crystal, symmetry, method, theoretical minimum vertical gap between the valence and conduction bands [eV]
Li5BiO4, "C2, monoclinic", r²SCAN, 3.08